Computed values

| Formula | Space group | Case | Functional | Remark | Result |
|---|---|---|---|---|---|
| Si | - | substitutional nitrogen atom adjacent to oxygen at an interstitial site, defect charge 0, C1 point symmetry | HSE06 at r2SCAN's lattice | - | mean O–Si distance over 2 neighbors of the defect O atom in a 64-site cell with one k-point 1.626 angstrom; mean N–Si distance over 3 neighbors of the defect N atom in a 64-site cell with one k-point 1.820 angstrom |
| clean (0001) facet of α-phase Al2O3 | - | ordered monolayer of the carboxylic acid C13H23F3O2 (R-COOH → RCOO* + H*, R = 12,12,12-trifluorododecyl, H* on a surface anion) | rev-vdW-DF2 | not checked against measurements; a small difference, which magnifies errors; at one density or more, includes a rearrangement of the surface; at one density or more, a surface atom has sunk, which raises the work function, and another form may be as low | ΔE per added molecule (3.41 → 3.83 molecules/nm², ΔE < 0 favorable) -3.7 eV |
| La on Hf's site in a stack of monoclinic HfO2(010) between TiN(001) electrodes | - | 4.5 Å from the electrode's outer plane at interface 1, in the monoclinic HfO2, at a site bonded to 6 O, 9.4×10¹³ per cm² | DFT-r2SCAN | one site in one model; the defect moves or rebonds away from this site | charge state q(EF = EF,electrode) -1 e; number of electrons transferred from the defect to the electrode (Bader) -0.49; Bader charge on La 2.22 e; distance from the La atom to its nearest bonded neighbour, O 2.29 angstrom |
| interstitial Ag in amorphous Ti42Si8N50 | - | largest interstitial voids as initial sites, relaxed, arithmetic mean over sites | RPBE on r2SCAN geometries | not checked against measurements; a learned potential made the glass; the glass settled further at some sites | solution energy with bulk silver as the reference state 1.17 eV |
| MgAg2Zn | Fm-3m | (001) top surface, current along [110], single crystal with fully diffuse surfaces | r2SCAN + a Boltzmann size-effect model | not checked against measurements; its bulk resistivity comes from a calculation that missed its lab check | electrical resistivity at T = 295 K for a square cross-section interconnect line with 5 nm width 24.0 μΩ·cm; electrical resistivity at T = 295 K for a square cross-section interconnect line with 10 nm width 14.2 μΩ·cm; electrical resistivity at T = 295 K for a square cross-section interconnect line with 20 nm width 9.23 μΩ·cm |
| cubic BAs | - | cobalt-on-boron substitution, most favourable atomic arrangement for each defect charge | DD-r2SCAN | not checked against measurements | relaxation volume (charge state -1, electron reservoir at the VBM) 12.4 Å3; charge-state -1 relaxation volume, Fermi level pinned to the conduction band edge 13.4 Å3; strain derivative of the defect formation energy, dE_f/dε, for biaxial tension in the (001) plane, q = -1, EF at the VBM -172 meV/%; dE_f/dε (uniaxial stress ∥ [110], tensile ε > 0, q = -1, EF = E_VBM) -85 meV/% |
| surface-bound NO on the mixed N/Ti-terminated (100) plane of TiN | - | slab cell with a surface area of 1.07 nm² | optB88-vdW//rev-vdW-DF2 | not checked against measurements | E_ads per adsorbate at 0.9 nm⁻² (average, negative = bound) -2.00 eV; E_ads per adsorbate at 3.7 nm⁻² (average, negative = bound) -1.70 eV; E_ads per adsorbate at 7.5 nm⁻² (average, negative = bound) -1.69 eV; E_ads per adsorbate at 9.3 nm⁻² (average, negative = bound) -1.69 eV; E_ads per adsorbate at 11.2 nm⁻² (average, negative = bound) -1.70 eV; E_ads per adsorbate at 15.8 nm⁻² (average, negative = bound) -1.40 eV |
| In-Ga-Zn oxide (amorphous, 4:1:1 metal atomic ratio) | - | O atom (bonded to 2 In, 1 Ga and 1 Zn; 3.68 Å from the defect) at an O vacancy holding one H (charge -1; as H on metal; the missing O was bonded to 3 In and 1 Ga; nearest metals In at 1.6 Å, In at 1.7 Å, In at 2.5 Å, In at 3.3 Å and In at 3.4 Å) | DFT-r2SCAN | not checked against measurements; a learned potential made the glass; it may ionize in a larger cell; metals trap two of the electrons, and in HSE06 such forms are almost never as stable as charge +1; without the cell's charged background, about 0.2 eV higher per unit of positive charge; with the core hole its sign may differ | ΔEB(O 1s, initial state) with respect to the pristine-film O average 0.23 eV; O 1s binding energy shift in the initial-state approximation, relative to the same atom without the defect 0.14 eV |
| free pair of neutral lithium and tellurium atoms | - | screened-to-unscreened ratio of the internuclear potential, for the lowest state found | scalar-relativistic r2SCAN | not checked against measurements | ratio of the interatomic potential to the unscreened nuclear Coulomb repulsion at 1.4 Å 0.00467; ratio of the interatomic potential to the unscreened nuclear Coulomb repulsion at 1.5 Å 0.00313; ratio of the interatomic potential to the unscreened nuclear Coulomb repulsion at 1.6 Å 0.00186; ratio of the interatomic potential to the unscreened nuclear Coulomb repulsion at 1.8 Å 3.03e-05; ratio of the interatomic potential to the unscreened nuclear Coulomb repulsion at 2 Å -0.00138 |
| wz-GaN with a cation-site Lu concentration of 16.7% | - | film orientation (0001), -3% biaxial strain, Ga40Lu8N48 simulation cell, one quasi-random structure | DFT (LDA) | not checked against measurements | thickness-extensional coupling factor squared, k_t² 1.0 % |
| one Sc atom on freestanding single-layer h-BN with an isolated N monovacancy | - | - | RPBE on r2SCAN+rVV10 geometries | not checked against measurements; a trap on the path costs more to leave | activation energy for passing through the sheet from above, starting from the landing site 2.81 eV; ΔE‡ for upward passage through the sheet, relative to the landing site on the lower face 2.82 eV |
| tetragonal (P42/nmc) ZrO2 with Y on 12.5% of the cation sites and Nb on 12.5% of the cation sites | - | stress-free, one quasi-random Zr24Y4Nb4O64 cell | DFT-r2SCAN | not checked against measurements | average high-frequency dielectric constant ε∞ 5.04 |